DFT results

Ra$_2$LuReO$_6$ (Fm$\bar{3}$m) by r2SCAN => unsigned on-site spin magnetic moment (Re, w/ SOC) 0.83 Bohr magnetons
LaZn$_3$Si$_2$ (C2/m) by r2SCAN => Re ε$_r$ at 633 nm wavelength -0.88, imaginary part of the dielectric constant at a wavelength of 633 nm 26